r2SCAN+rVV10 gives FrFeS₂ [C2/c] a net magnetic moment μ of 0.00 μ_B/atom. r²SCAN predicts that TaVMo₂ [P4/mmm] has a formation enthalpy of -0.13 eV per atom. HSE06 gives SrFeTi(PO₄)₃ [R3c] a calculated Eg (direct) of 4.05 eV. r²SCAN gives La₃Rh₃Te₄ [I-43d] a Vzz(Te) of -21.4 ×10²¹ V/m² and an asymmetry parameter of the electric field gradient at Te of 0.00.